{"formula": "amorphous Al79Sr21 oxide", "xc": "r2SCAN+rVV10", "remark": "a learned potential made the glass", "density [g/cm³]": 3.37}
{"formula": "melt-quenched amorphous In0.91Sn0.09Ox", "xc": "r2SCAN+rVV10", "remark": "a learned potential made the glass", "density [g/cm³]": 6.894, "Young's modulus [GPa]": 113.656, "mean coordination of the cations": 5.662, "mean bond length [Å]": 2.152, "formation energy [eV/atom]": -1.778}
{"formula": "a-Co0.68Nb0.16Si0.16", "xc": "DFT (r2SCAN)", "remark": "a learned potential made the glass", "density [g/cm³]": 8.21}
{"formula": "melt-quenched amorphous Si0.79Y0.11Sr0.1O1.84", "xc": "a learned potential", "density [g/cm³]": 2.729, "number density [atoms/nm³]": 66.566, "mean coordination of the cations": 4.495}
{"formula": "melt-quenched amorphous aluminum zirconium silicon oxynitride (Zr/(Al+Zr+Si) = 0.33, Si/(Al+Zr+Si) = 0.07, N/(N+O) = 0.4)", "xc": "r2SCAN+rVV10", "remark": "a learned potential made the glass", "density [g/cm³]": 4.053, "Young's modulus [GPa]": 157.807, "mean coordination of the cations": 4.870, "mean bond length [Å]": 1.972, "formation energy [eV/atom]": -2.503}
{"formula": "amorphous Zr85Ti9Al6 oxide", "xc": "r2SCAN+rVV10", "remark": "a learned potential made the glass", "density [g/cm³]": 5.323, "Young's modulus [GPa]": 145.579, "mean coordination of the cations": 6.465, "mean bond length [Å]": 2.108, "formation energy [eV/atom]": -3.608}
{"formula": "melt-quenched amorphous Ge0.13Te0.08Se0.53S0.26", "xc": "r2SCAN+rVV10", "remark": "a learned potential made the glass", "density [g/cm³]": 3.812, "Young's modulus [GPa]": 11.609, "mean coordination": 2.273, "mean bond length [Å]": 2.336, "formation energy [eV/atom]": -0.032}
{"formula": "amorphous Si42Al40Zr18 oxide", "xc": "r2SCAN+rVV10", "remark": "a learned potential made the glass", "density [g/cm³]": 3.044, "Young's modulus [GPa]": 94.631, "mean coordination of the cations": 4.493, "mean bond length [Å]": 1.806, "formation energy [eV/atom]": -3.151}
{"formula": "amorphous Si90Zr10 oxide", "xc": "r2SCAN+rVV10", "remark": "a learned potential made the glass", "density [g/cm³]": 2.489, "Young's modulus [GPa]": 67.340, "mean coordination of the cations": 4.135, "mean bond length [Å]": 1.674, "formation energy [eV/atom]": -3.021}
{"formula": "melt-quenched amorphous Si0.74B0.21Zr0.05O1.895", "xc": "r2SCAN+rVV10", "remark": "a learned potential made the glass", "density [g/cm³]": 2.290, "Young's modulus [GPa]": 54.615, "mean coordination of the cations": 3.813, "mean bond length [Å]": 1.599, "formation energy [eV/atom]": -2.912}
{"formula": "melt-quenched amorphous As0.13Sb0.17Te0.7", "xc": "r2SCAN+rVV10", "remark": "a learned potential made the glass", "density [g/cm³]": 5.74}
{"formula": "melt-quenched amorphous Ga0.16Ge0.24As0.21Se0.39", "xc": "r2SCAN+rVV10", "remark": "a learned potential made the glass", "density [g/cm³]": 4.816, "Young's modulus [GPa]": 36.305, "mean coordination": 3.187, "mean bond length [Å]": 2.469, "formation energy [eV/atom]": -0.220}
{"formula": "melt-quenched amorphous Si0.76Al0.16B0.08O1.88", "xc": "r2SCAN+rVV10", "remark": "a learned potential made the glass", "density [g/cm³]": 2.225, "Young's modulus [GPa]": 65.194, "mean coordination of the cations": 3.912, "mean bond length [Å]": 1.622, "formation energy [eV/atom]": -2.949}
{"formula": "melt-quenched amorphous Fe0.56B0.35P0.09", "xc": "DFT (r2SCAN)", "remark": "a learned potential made the glass", "density [g/cm³]": 6.55}
{"formula": "a-Zr0.67La0.14B0.19", "xc": "DFT (r2SCAN)", "remark": "a learned potential made the glass", "density [g/cm³]": 6.31}
{"formula": "amorphous Sb23Se39Te38", "xc": "r2SCAN+rVV10", "remark": "a learned potential made the glass", "density [g/cm³]": 5.42}
{"formula": "melt-quenched amorphous Zr0.65Ta0.29Hf0.06O2.145", "xc": "r2SCAN+rVV10", "remark": "a learned potential made the glass", "density [g/cm³]": 6.556, "Young's modulus [GPa]": 125.377, "mean coordination of the cations": 6.479, "mean bond length [Å]": 2.094, "formation energy [eV/atom]": -3.467}
{"formula": "melt-quenched amorphous silicon aluminum calcium oxynitride (Al/(Si+Al+Ca) = 0.24, Ca/(Si+Al+Ca) = 0.15, N/(N+O) = 0.16)", "xc": "r2SCAN+rVV10", "remark": "a learned potential made the glass", "density [g/cm³]": 2.645, "Young's modulus [GPa]": 94.667, "mean coordination of the cations": 4.322, "mean bond length [Å]": 1.839, "formation energy [eV/atom]": -2.748}
{"formula": "amorphous Al51Zr29Hf20 oxide", "xc": "r2SCAN+rVV10", "remark": "a learned potential made the glass", "density [g/cm³]": 5.383, "Young's modulus [GPa]": 152.790, "mean coordination of the cations": 5.406, "mean bond length [Å]": 1.986, "formation energy [eV/atom]": -3.453}
{"formula": "melt-quenched amorphous Zn0.75Si0.25O1.25", "xc": "r2SCAN+rVV10", "remark": "a learned potential made the glass", "density [g/cm³]": 4.59}
{"formula": "melt-quenched amorphous Ge0.35Te0.34Se0.31", "xc": "r2SCAN+rVV10", "remark": "a learned potential made the glass", "density [g/cm³]": 4.969, "Young's modulus [GPa]": 21.885, "mean coordination": 2.730, "mean bond length [Å]": 2.536, "formation energy [eV/atom]": -0.060}
{"formula": "amorphous Al39Zn37Si24 oxide", "xc": "r2SCAN+rVV10", "remark": "a learned potential made the glass", "density [g/cm³]": 3.636, "Young's modulus [GPa]": 104.473, "mean coordination of the cations": 4.252, "mean bond length [Å]": 1.828, "formation energy [eV/atom]": -2.640}
{"formula": "melt-quenched amorphous Ge0.26Te0.31Se0.43", "xc": "r2SCAN+rVV10", "remark": "a learned potential made the glass", "density [g/cm³]": 4.66}
{"formula": "melt-quenched amorphous hafnium yttrium silicon oxynitride (Y/(Hf+Y+Si) = 0.15, Si/(Hf+Y+Si) = 0.11, N/(N+O) = 0.2)", "xc": "r2SCAN+rVV10", "remark": "a learned potential made the glass", "density [g/cm³]": 8.34}
{"formula": "melt-quenched amorphous Si0.79Sr0.21O1.79", "xc": "r2SCAN+rVV10", "remark": "a learned potential made the glass", "density [g/cm³]": 2.726, "Young's modulus [GPa]": 57.040, "mean coordination of the cations": 4.526, "mean bond length [Å]": 1.916, "formation energy [eV/atom]": -3.061}
{"formula": "melt-quenched amorphous Ge0.35Te0.3S0.35", "xc": "r2SCAN+rVV10", "remark": "a learned potential made the glass", "density [g/cm³]": 4.186, "Young's modulus [GPa]": 20.880, "mean coordination": 2.710, "mean bond length [Å]": 2.440, "formation energy [eV/atom]": -0.113}
{"formula": "amorphous Zr80Hf20 oxide", "xc": "r2SCAN+rVV10", "remark": "a learned potential made the glass", "density [g/cm³]": 6.24}
{"formula": "melt-quenched amorphous As0.26S0.74", "xc": "r2SCAN+rVV10", "remark": "a learned potential made the glass", "density [g/cm³]": 2.709, "Young's modulus [GPa]": 13.121, "mean coordination": 2.260, "mean bond length [Å]": 2.216, "formation energy [eV/atom]": -0.002}
{"formula": "amorphous Si89Ca11 oxynitride with 59% N", "xc": "r2SCAN+rVV10", "remark": "a learned potential made the glass", "density [g/cm³]": 2.86}
{"formula": "melt-quenched amorphous Ge0.23Te0.44Se0.33", "xc": "r2SCAN+rVV10", "remark": "a learned potential made the glass", "density [g/cm³]": 4.93}
{"formula": "melt-quenched amorphous aluminum barium hafnium silicon oxynitride (Ba/(Al+Ba+Hf+Si) = 0.14, Hf/(Al+Ba+Hf+Si) = 0.14, Si/(Al+Ba+Hf+Si) = 0.13, N/(N+O) = 0.48)", "xc": "r2SCAN+rVV10", "remark": "a learned potential made the glass", "density [g/cm³]": 4.580, "Young's modulus [GPa]": 132.016, "mean coordination of the cations": 4.810, "mean bond length [Å]": 2.118, "formation energy [eV/atom]": -2.302}
{"formula": "amorphous Hf74Mg26 oxide", "xc": "r2SCAN+rVV10", "remark": "a learned potential made the glass", "density [g/cm³]": 8.407, "Young's modulus [GPa]": 149.970, "mean coordination of the cations": 6.050, "mean bond length [Å]": 2.091, "formation energy [eV/atom]": -3.583}